Computed values

Task: estimate the r2SCAN+D3(BJ)-ATM+SOC result for a niobium atom occupying a tantalum lattice site (Nb_Ta) (site 2 of 2) in TaTi2HfN4 (P3m1, #156) (25% Nb doping).
Answer: DOS within ~0.4 eV of EF 0.363 states/eV per atom

Q: What does PBEsol give for Cu5NiCo (C2/c, #15)?
A: The DOS within ~0.4 eV of EF is 0.838 states/eV per atom, the spin polarization near the Fermi level is -52.02 %, the max. atomic spin moment ms is 1.464 μB and the enthalpy of mixing ΔH_mix from the Immm end members Co2Cu5 and Ni2Cu5 is 14.54 meV per atom.

Task: estimate the rev-vdW-DF2 result for a neutral Cs vacancy in Cs2TaBr6 (Fm-3m) (36-atom cell).
Answer: DOS within ~0.4 eV of EF 0.794 states/eV per atom

Q: What does vdW-DF3-opt1 give for a neutral vacancy on the iodine sublattice (V_I) in TcCs2Br4I2 (I4/mmm, #139) (36-atom supercell) (remark: doubtful: a missing or small moment may come from starting with too little spin, or none)?
A: The DOS within ~0.4 eV of EF is 0.872 states/eV per atom.

Q: What does optB86b-vdW give for MnPdNi6 (P-6m2)?
A: The DOS within ~0.4 eV of EF is 1.316 states/eV per atom, the spin polarization near the Fermi level is -42.71 % and the max. atomic spin moment ms is 3.359 μB.

Q: What does SCAN+rVV10 give for a potassium atom occupying a cesium lattice site (K_Cs) in WCs2ClBr5 (I4mm, #107) (1/8 substitution)?
A: The DOS within ~0.4 eV of EF is 0.841 states/eV per atom.

Q: What does LDA give for Sn4Ga6PdCuCa6 (P-62m, #189)?
A: The DOS within ~0.4 eV of EF is 0.344 states/eV per atom.

Task: estimate the LDA result for a neutral Pt vacancy in Zr2PtNiGe4 (Pm) (32-atom cell) (remark: doubtful: the cell, or its vacuum, may be too small for this result).
Answer: DOS within ~0.4 eV of EF 0.575 states/eV per atom

Task: estimate the r2SCAN result for a niobium atom occupying a tantalum lattice site (Nb_Ta) in Ir2Ta (Pnma, #62) (1/8 substitution).
Answer: DOS within ~0.4 eV of EF 0.513 states/eV per atom

Q: What does r2SCAN give for Al6Co5Ru (Cmmm, #65)?
A: The DOS within ~0.4 eV of EF is 0.272 states/eV per atom.

Task: estimate the r2SCAN result for a zinc atom occupying a gold lattice site (Zn_Au) (site 1 of 3) in SnAuSb (R3, #146) (1/12 substitution).
Answer: DOS within ~0.4 eV of EF 0.421 states/eV per atom

Task: estimate the r2SCAN result for Sb substituting for Hf (site 2 of 2) in Hf2TaSnS8 (P3m1) (1 in 8).
Answer: DOS within ~0.4 eV of EF 0.202 states/eV per atom